DFT results

Compound  Space group  Case  Method  Theoretical electronic band gap [eV]  lab value
Ru3Ag2Cu2  P-1  -  GGA-PBEsol  0.00  -
CaLaCuTe3  P21/m  -  HSE  1.14  -
rhombohedral MgScPd4Sn2  No. 166  -  r²SCAN  0.00  -
monoclinic Sn3ZnO4  No. 6  -  LDA  0.00  -
InSbSe3  P3m1  sheet, 2 layers  HSE06+D3  0.80  bulk InSbSe3 (α, orthorhombic): band gap 1.1 eV
MoO2  Fm-3m  (311) surface, 8.9 Å film  HISS  2.81  -
orthorhombic ordered MgS0.5Se0.5(010) surface  No. 59  10.6 Å film  HSE  2.97  -
tetragonal Pt4Ni3Sn(100) surface  No. 139  3.9 Å film  AM05  0.00  -
monoclinic In2S3  No. 8  nanosheet, 1 layer  HSE06+D3  2.43  bulk In2S3 (β, I41/amd): band gap 2.0 eV
In2Ga2N3As  R3m  (11-20) surface, 7.1 Å film  GGA-PBEsol  0.38  -
Au5Zn2  C2/c  (110) surface, 9.1 Å film  HSE  0.00  -
Cd3ZnS4  R3m  (11-20) surface, 8.1 Å film  HISS  3.25  -
HgAs2  P-3m1  (10-11) surface, 11.1 Å film  LDA  0.00  -
rhombohedral IrRh2Ni2Al5(11-20) surface  No. 160  6.2 Å film  HSE12s  0.00  -
orthorhombic Co2Pd2Ni3(110) surface  No. 44  10.4 Å film  r²SCAN  0.00  -
monoclinic Cs2Sr4BiSbO10  No. 12  -  evGW0@r2SCAN  3.77  -
Cd3Se2Te  Cc  -  HSE  1.43  -
rhombohedral Ni3Se2  R32  (10-10) surface, 10.3 Å film  LDA  0.00  -
tetragonal Hf2Ni  No. 140  -  MS2  0.00  band gap 0 eV (C16, a metal, no gap)
rhombohedral Cs5CuSb2(11-20) surface  No. 166  15.9 Å film  HSE  0.67  -
Hf5Ru4Co  P4/mmm  (110) surface, 9.1 Å film  HSE  0.00  -
Bi3AsS3  P21/m  (010) surface, 4.1 Å film  HISS  1.63  -
cubic Ti4Mn4Co4Sn3Ge  No. 215  -  HSEsol  0.98  -
Ir3Rh  -  (0001) slab, about 11 Å thick, with Zn for the outermost Ir  HSE  0.00  -